Computed values

Compound, Symmetry, Case, Method, Remark, Relative energy vs. the Cmcm polymorph [meV atom⁻¹]
Ag2S (silver sulphide), Fm-3m, -, WC, doubtful: it includes the strain energy of another functional's geometry, 58.02
rock-salt lead(II) selenide, Fm-3m, relaxed from R3m, LDA (VWN), doubtful: it includes the strain energy of another functional's geometry, -44.98
Si (silicon), -, -, DFT-LDA, -, -99.77
rhombohedral perovskite LAO, -, -, DFT (PBEsol), -, -82.20
BaWO4 (barium tungstate), I41/amd, -, DFT (PBEsol), -, -27.22